r²SCAN predicts that the (100) surface of NiIrP6 [Pn-3] has a work function Φ of 5.34 eV. DD-RSH-CAM with spin-orbit coupling predicts that LiAcMo6Se6S2 [P-1] has a calculated Eg of 1.52 eV. r²SCAN gives Cs8Mg32Sb3As21 [P4/mmm] (gap: HSE06, wavelength: 589, thickness: 500) a calculated Kane parameter Ep for the transition across the lowest direct bandgap of 0.21 eV. r2SCANh predicts that Rb2MgZn2Si2H10 [P-1] has a calculated Eg of 3.06 eV. r²SCAN gives higher manganese silicide Mn4Si7 a maximum magnetic moment on an individual atom of 0.67 μB and a Js of 0.00 T. r2SCAN, harmonic predicts that chalcopyrite ZnSiN2 has a min ω_opt(Γ) (r2SCAN, < 0 if imaginary) of 185 cm-1, a highest Γ-point phonon frequency without LO-TO splitting (r2SCAN) of 894 cm-1, a lowest phonon frequency at cell-doubling wave vectors from r2SCAN (negative values denote imaginary modes) of 139 cm-1, a r2SCAN imaginary soft-mode frequency (most negative value, 0 if none) of 0 cm-1, a phonon cutoff frequency from r2SCAN of 1020 cm-1 and a mean vibrational frequency from the r²SCAN functional of 503 cm-1. r2SCAN+rVV10 predicts that K2Pb(OH)6 [R-3] has a bulk modulus B of 42 GPa. G₀W₀@r2SCAN predicts that Sr2SbO2(PO4) [Cmc21] has a bandgap calculated with G0W0 of 5.04 eV. r²SCAN predicts that MnTi6C3O6 [P-31m] has an average volume per atom of 11.0 Å3/atom. r²SCAN predicts that a (010)-oriented surface of SmCoGe2 [Cmcm] has a specific surface energy of 1.06 J/m². r²SCAN gives A15 Ta3Si [Pm-3n] a theoretical density of 14.31 g cm⁻³, a cohesive energy of 7.44 eV atom⁻¹ and a DOS at EF of 1.154 per eV per atom. Experimentally, Ta3Si (PTi3 type, P42/n) has a density of 14.11 g/cm³. GGA-PBEsol predicts that Sc2Nb2AlC2Cl [P63/mmc] has a magnetic moment per atom of 0.00 μB/atom.